Simulation summary

With PBEsol ΔSCF on r2SCAN geometries, we obtain for an O atom (bonded to 3 Al at 1.73 to 1.95 Å; 3.4 Å into the amorphous Al2O3 from the electrode's outer plane) in a stack of sandwich of non-crystalline Al2O3 between molybdenum (110) slabs enriched in oxygen by 6.2 atoms per nm² (remark: atoms' shifts narrowly missed their lab check; one small model of the interface; the stack has a lower, rebuilt form; the shift's zero is unsure by a few tenths of an eV) a core-level O 1s binding-energy shift (relative to the mean line 3 to 5.5 Å from the metal in the amorphous Al2O3) of -0.44 eV, an initial-state part of the O 1s shift (relative to the mean line 3 to 5.5 Å from the metal in the amorphous Al2O3) of -0.55 eV and a final-state (screening) part of the O 1s shift (relative to the mean line 3 to 5.5 Å from the metal in the amorphous Al2O3) of 0.11 eV.

Calculations on single-layer BN stacked on polar single-layer CuBiP2Se6 (√7×√7 BN on the Cu side of the 1×1 polar layer, rotated 19°, polar layer strained to match and polarized toward the interface) with HSE06-D3(BJ) on r2SCAN+rVV10 geometries (remark: not checked against measurements) yield an electrostatic potential step (vacuum above minus below) of 0.440 V.

Calculations on N_i-N_i in hexagonal GaN (charge 0, atom: N with 2 N at 1.24 to 1.36 Å and 1 Ga at 1.89 Å, part of the defect) with r2SCAN ΔSCF (remark: such values missed their lab check) yield a core-level N 1s binding-energy shift (relative to the perfect crystal) of 3.58 eV, an initial-state part of the N 1s shift (relative to the perfect crystal) of 3.21 eV and a final-state (screening) part of the N 1s shift (relative to the perfect crystal) of 0.37 eV.

With HSE06 on r2SCAN geometries, we obtain for an O atom (bonded to 2 In, 1 Ga and 1 Zn; 2.78 Å from the defect) at an O vacancy holding one H (charge +1; as H on metal; the missing O was bonded to 3 In and 1 Zn; nearest metals In at 2.1 Å, In at 2.1 Å, In at 2.5 Å, Zn at 2.7 Å and Ga at 3.1 Å) in non-crystalline InGaZnO4 formed by cooling at 3 kelvin per picosecond (remark: such values missed their lab check; a learned potential made the glass) a quadrupole coupling C_Q of ¹⁷O of -1.81 MHz.

With DFT-r2SCAN, we obtain for interstitial F in amorphous In-Zn oxide (In:Zn = 1:5) (charge -1, as a fluoride ion, with F bonded to Zn at 1.99 Å, Zn at 2.01 Å, Zn at 2.17 Å) (remark: a learned potential made the glass) a highest harmonic wavenumber of the defect's atoms, with the host held of 389 cm-1 and a Bader charge of that F of -0.79 e.

With ωB97M-V//ωB97X-D3(BJ), we obtain for the gas-phase ion-pair formation e⁻ + Ta(SiMe3)Cl4 → TaCl4⁻ + SiMe3⁺ + e⁻ (remark: not checked against measurements; a ground state's spin is unsure) a thermochemical threshold energy at 0 K of 6.22 eV.

With rev-vdW-DF2//r2SCAN+rVV10, we obtain for the reaction Ru(EtCp)2 → C14H17Ru* + H* (by C-H scission; Ru(EtCp)2 = bis(ethylcyclopentadienyl)ruthenium) at a full inhibitor layer of diethyl sulfide (bound by Et2S → C2H5S* + C2H5*; 2.5 per nm²), less one molecule per cell, on pristine Ru(0001) (surface cell area 1.57 nm²) (remark: not checked against measurements; the inhibitors move aside, over an unknown barrier) a reaction energy (from the separated reactants to the adsorbed products) of -0.51 eV.

Calculations on thallium on a gallium site at a coherent twin boundary (CTB) on (111) in GaAs (F-43m) (ortho-twin, in the 0 charge state) with HSE06 on r2SCAN geometries (VASP) (remark: not checked against measurements) yield a segregation energy (on the site nearest the fault plane, negative if bound) of -0.030 eV.

With r2SCAN+rVV10, we obtain for the reaction TaCl5 → TaCl4* + Cl* (dissociative adsorption) on bare Mo(110) (1.12 nm² cell) (remark: other bonds change too) a zero-point correction to the reaction energy (from the separated reactants to the product) of 0.01 eV.

With DFT-HSE06, we obtain for the point defect Ag_Ge in zincblende GeSi (remark: less sure for a partly filled d or f shell) a transition level above valence band (+1/0) of 0.17 eV, a transition level below conduction band (+1/0) of 0.92 eV, a transition level above valence band (0/-1) of 0.52 eV and a transition level below conduction band (0/-1) of 0.57 eV.

Calculations on Sc on Hf's site next to interstitial H in monoclinic HfO2 (P21/c) (net spin 1 μB at charge -1 and 0 μB at charge -2) with DFT-HSE06 (remark: one charge is never the lowest (negative U); the pair isn't bound at some charges; from an extrapolated curve; such values missed their lab check) yield a relaxation energy (charge -2, from the geometry of charge -1) of 3.28 eV.

Calculations on monoclinic (P21/c) ZrO2 with Ni on 9.38% of the cation sites and compensating vacancies on 4.69% of the O sites (stress-free, one quasi-random Zr29Ni3O61 cell) with r2SCAN+rVV10 yield a mean Bader charge of Ni of 1.31 e, a mean Bader charge of Zr of 2.67 e and a mean Bader charge of O of -1.33 e.

With PBE0-D3(BJ)//ωB97X-D3(BJ), we obtain for the unimolecular gas-phase decomposition of GeH3(OH) to GeH3 + OH (remark: not checked against measurements) a bond dissociation energy at 0 K of 4.09 eV.

With transition-state theory with Eckart tunneling on PBE0-D3(BJ)//ωB97X-D3(BJ), we obtain for the gas-phase reaction between GeCl4 and atomic H yielding GeCl3 and HCl by abstraction a log10 of the rate constant in cm³ molecule⁻¹ s⁻¹ (100 °C, high-pressure limit) of -13.5, a log10 of the rate constant in cm³ molecule⁻¹ s⁻¹ (200 °C, high-pressure limit) of -12.8, a log10 of the rate constant in cm³ molecule⁻¹ s⁻¹ (300 °C, high-pressure limit) of -12.3 and a log10 of the rate constant in cm³ molecule⁻¹ s⁻¹ (400 °C, high-pressure limit) of -11.9.

Calculations on the reaction SiMe3(OMe) → C4H11OSi* + H* (by C-H scission; SiMe3(OMe) = methoxytrimethylsilane) on bare W(110) (1.13 nm² cell, gas at 10 Pa) with transition-state theory on optB88-vdW//r2SCAN+rVV10 (remark: r2SCAN+rVV10 missed its lab check on sticking probabilities; assumes that the H is carried off) yield a log10 of the net rate per site in s⁻¹, ignoring competing reactions (150 °C) of 4.2, a log10 of the net rate per site in s⁻¹, ignoring competing reactions (250 °C) of 3.3, a log10 of the net rate per site in s⁻¹, ignoring competing reactions (350 °C) of 2.6 and a log10 of the net rate per site in s⁻¹, ignoring competing reactions (450 °C) of 2.1.

With r2SCAN with HSE06 band edges, we obtain for the point defect Si_Hf in HfZrO4 (Cmmm) (under the most favourable growth conditions for the dopant, Δμ_Si = -7.11 eV and Δμ_Hf = -9.21 eV relative to the elemental phases) (remark: the host itself is unstable; the chemical potentials are unsure; not checked against measurements) a formation energy with Fermi level at valence band top (charge +3) of 0.67 eV, a formation energy with Fermi level at valence band top (charge 0) of 2.39 eV, a formation energy with Fermi level at valence band top (charge -2) of 12.03 eV and a formation energy with Fermi level in mid gap of 2.39 eV.

Calculations on the gas-phase dissociative electron attachment e⁻ + AsCl2(SH) → AsCl2 + SH⁻ with B2GP-PLYP-D3(BJ)//ωB97X-D3(BJ) (remark: not checked against measurements) yield a thermochemical threshold energy at 0 K of 0.27 eV.

Calculations on the elementary step AlH(CH3)Cl* → AlHCl* + CH3* on Al3Sc(111) with mixed Al/Sc termination with RPBE//rev-vdW-DF2 (remark: this method puts whole depositions too far uphill) yield a reaction energy (each species adsorbed separately) of 0.17 eV.

With DFT-HSE06, we obtain for O on P's site in zinc-blende InP (F-43m) (charge 0, spin 1/2, about Td symmetry, nucleus: In with 4 P at 2.56 to 2.58 Å, 6.38 Å from the atom with the most spin, mean of 12 alike) (remark: the isotropic part lacks core polarization) a principal ¹¹⁵In hyperfine value (smallest in size) of 77.9 MHz, a principal ¹¹⁵In hyperfine value (middle in size) of 78.7 MHz and a principal ¹¹⁵In hyperfine value (largest in size) of 87.1 MHz.

Calculations on the reaction Ni(CH3CH(CH2)CH3)Cl* + H* → NiCl* + CH3CH(CH3)CH3* on Al/Ni-terminated NiAl(110) with harmonic transition-state theory on r2SCAN+rVV10//rev-vdW-DF2 (remark: the same calculation in rev-vdW-DF2 missed its lab check on barriers) yield a log10 of the forward rate constant in s⁻¹ (200 °C, per site at unit coverages) of 7.8, a log10 of the forward rate constant in s⁻¹ (300 °C, per site at unit coverages) of 8.7, a log10 of the forward rate constant in s⁻¹ (400 °C, per site at unit coverages) of 9.4 and a log10 of the backward rate constant in s⁻¹ (300 °C, per site at unit coverages) of 8.6.

With DFT-r2SCAN, we obtain for Hf (P63/mmc) a bulk modulus (uniform strain with no internal relaxation) of 114 GPa.

With harmonic transition-state theory on rev-vdW-DF2, we obtain for the reaction TiF4* + Si* → TiF3* + SiF* on Si-terminated C54-TiSi2(111) precovered with 8.8 Si per nm² (supercell area of 1.36 nm²) (remark: this method missed its lab check on clean surfaces' barriers; the barrier may be too low, as DFT didn't follow the whole path; DFT didn't follow the whole path) a log10 of the forward rate constant in s⁻¹ (200 °C, per site at unit coverages) of 9.3, a log10 of the forward rate constant in s⁻¹ (300 °C, per site at unit coverages) of 9.8, a log10 of the forward rate constant in s⁻¹ (400 °C, per site at unit coverages) of 10.2 and a log10 of the backward rate constant in s⁻¹ (300 °C, per site at unit coverages) of 9.1.

With r2SCAN+rVV10, we obtain for the etch step (*N)SiF3 + H(g) → *N• + SiHF3(g) (H• breaking the last Si-N back bond, from the Si side; once the site has reacted with 2 HF) on amorphous Si3N4 with 4.3 F and 4.3 NH per nm² (at a site with one Si that starts bonded to F at 1.57, F at 1.58, F at 1.58 and N at 1.67 Å, whose 1.67 Å bond breaks, 1.16 nm² cell) (remark: this method missed its lab check on barriers; its edge-sharing tetrahedra may be unusually reactive; no saddle was found; one patch of a glass that a learned potential made; one site of one small amorphous model; semilocal DFT tends to lower or remove radicals' barriers; the surface is metastable, as it has a lower form) an activation barrier (from the adsorbed state) of 1.12 eV and an overall barrier (largest rise from any state to a later one, desorption included) of 1.12 eV.

With PBEsol on HSE06 geometries, we obtain for the point defect Ti_Si in Si-I (charge -1, spin 1/2, about D2d symmetry, nucleus: Si with 3 Si at 2.33 to 2.34 Å and 1 Ti at 2.50 Å, 2.5 Å from the atom with the most spin, mean of 4 alike) (remark: sensitive to the k-mesh) a net spin on the atom (in its Voronoi cell) of 0.015 electrons.

Calculations on the dication [Hf(HO2)(OH)(H2O)5]²⁺ in water (dodecahedral, singlet, ligand bound by 1 O and 1 OH, protonated at coordinated O; ligand, in any protonation state: peroxide) with ωB97M-V/SMD//B3LYP-D4 with 12 explicit outer waters yield a total intrinsic atomic orbital charge on the outer waters of 0.67 e.

With r2SCAN-D4//ωB97X-D3(BJ), we obtain for the gas-phase dissociative ionization e⁻ + MoO2MeCl → MoO2Me + Cl⁺ + 2 e⁻ (remark: not checked against measurements) a thermochemical threshold energy at 0 K of 17.66 eV.

Calculations on the dissociation of adsorbed BN into adsorbed B and N on Rh(111) with r2SCAN+rVV10//rev-vdW-DF2 (remark: not checked against measurements; the slab's lower magnetic state isn't used) yield a reaction energy (each species adsorbed separately) of -0.35 eV.

With HSE06 ΔSCF on r2SCAN geometries, we obtain for interstitial H in ZrSiO4 (I41/amd) (charge -1, atom: Zr with 8 O at 2.13 to 2.29 Å, 4.1 Å from the defect) (remark: such values missed their lab check, which had only other elements) a core-level Zr 3d binding-energy shift (relative to the perfect crystal) of -0.56 eV.

With PBE0-D3(BJ)//ωB97X-D3(BJ), we obtain for the unimolecular gas-phase decomposition of Mo(OH)4 to Mo(OH)3 + OH (remark: not checked against measurements) a bond dissociation energy at 0 K of 3.51 eV.

Calculations on the Cu(CF3C(O)CC(CF3)O) moiety bound to the (111) face of elemental copper with rev-vdW-DF2 yield a shortest bond from adsorbate Cu to surface Cu of 2.37 Å, a shortest bond from adsorbate O to surface Cu of 2.00 Å, a shortest bond from adsorbate C to surface Cu of 2.14 Å, a longest O-C bond length within the adsorbate of 1.31 Å, a longest C-C bond length within the adsorbate of 1.56 Å and a Cu-O bond length within the adsorbate of 1.92 Å.

Calculations on an isolated neutral Al–Sn atom pair (lowest potential curve found, separated-atom asymptote set to zero) with scalar-relativistic CCSD(T) (remark: not checked against measurements) yield an interaction energy (1.2 Å apart) of 46.44 eV, an interaction energy (1.3 Å apart) of 31.42 eV, an interaction energy (1.4 Å apart) of 21.42 eV, an interaction energy (1.5 Å apart) of 14.53 eV, an interaction energy (1.6 Å apart) of 9.650 eV and an interaction energy (1.8 Å apart) of 3.581 eV.

Calculations on the gas-phase dissociative ionization e⁻ + GaH2(SiMe3) → GaH2⁺ + SiMe3 + 2 e⁻ with r2SCAN-D4//ωB97X-D3(BJ) (remark: not checked against measurements) yield a thermochemical threshold energy at 0 K of 9.93 eV.